Calculated properties

OH-terminated α-cristobalite SiO2(101) with 4.9 single Si-OH groups per nm², band of the Si-O stretch of OH bonded to Si (mixed with the motion of the slab's own bonds; one mode per cell) at the reacting site after the step O-HfCl3* + H2 → O-HfHCl2* + HCl (earlier: HfCl4 binds at O-H and loses Cl as HCl), 1.6 nm² surface cell by DFT-PBEsol (remark: not checked against measurements; the product may have lower forms) => out-of-plane IR intensity per cell 8.2 km/mol